DFT results

Q: What does optB88-vdW give for CuLa₃ in P4/mmm, tetragonal (remark: doubtful: it includes the strain energy of another functional's geometry)?
A: The E_form is -0.08 eV per atom.

Q: What does HSEsol give for the (0 1 0) surface plane of Sn₂SrTe₃ in Immm, orthorhombic (d_slab = 9.6 Å)?
A: The ionisation energy is 4.50 eV.

Q: What does HSE06 hybrid DFT give for InSiTe3 in P-31m?
A: The calculated largest E_g near the Fermi energy is 0.968 eV and the calculated gap between the highest occupied and lowest unoccupied levels is 0.968 eV.

Task: estimate the MACE-MPA-0+D3(BJ) (machine-learned potential) result for Pb₂CaO₅ in P1̄, triclinic.
Answer: cell volume per atom 14.9 Å3/atom

Task: estimate the DFT-LDA result for the (1 0 0) surface plane of CrB-type scandium monosilicide (d_slab = 9.9 Å) (remark: doubtful: it includes the strain energy of another functional's geometry).
Answer: surface energy per unit area 2.14 J m-2

Task: estimate the r2SCAN meta-GGA result for sodium substituting for strontium in Cu₄PtSr in P6̄m2, hexagonal (1 of 6 replaced).
Answer: substitutional energy 1.17 eV

Task: estimate the vdW-DF2 result for Ga substituting for Au (next to 8 Au and 6 Mg) in Mg2Au4Sn in C2/m (1 in 24).
Answer: density of states within about 0.4 eV of the Fermi energy 0.277 states/eV per atom

Q: What does HSE06 hybrid DFT give for the (0 0 1) surface plane of Mo₆Nb₅Ti in Immm, orthorhombic (d_slab = 6.8 Å)?
A: The density of states within about 0.2 eV of the Fermi energy is 0.927 states/eV per atom.